| crystal | space group | theory | mass per unit volume [g cm⁻³] | density of states at the Fermi energy [per eV per atom] |
|---|---|---|---|---|
| NaCu4Sb | F-43m | PBEsol | 7.58 | 0.08 |